{"formula": "Sc₂RuRh₅C", "sg": "#107", "xc": "r2SCAN+rVV10", "formation energy from the elements [eV atom⁻¹]": -0.61}